1. LiCuCdSiSe4 (Pc): r2SCAN+rVV10 magnetic moment 0.00 μB/atom